Calculated properties

With r²SCAN, we obtain for CuV2O5 (Pmmn) a calculated band-gap energy of 0.7 eV.
When RbI (Fm-3m) is measured, the band gap is 6.1 eV (rocksalt). Calculations on rock-salt RbI (Fm-3m) with HSE yield a calculated band-gap energy of 4.8 eV.
With r²SCAN, we obtain for YB₃C₃ (Cmme) a calculated band-gap energy of 0.0 eV.
With r²SCAN+rVV10, we obtain for Ni₂Zn₃Ge (Fd3̄m) a calculated band-gap energy of 0.0 eV.
With r²SCAN, we obtain for Sc2Ti6WN9 (P1) a calculated band-gap energy of 0.0 eV.
Calculations on NaMn4CoBi4 (C2/m) with r²SCAN yield a calculated band-gap energy of 0.0 eV.
Calculations on La₃Cu₃Sn₂Se₂ (I2₁3) with r²SCAN yield a calculated band-gap energy of 0.3 eV.
With HSE, we obtain for MgCd₇Te₈ (F4̄3m) a calculated band-gap energy of 1.8 eV.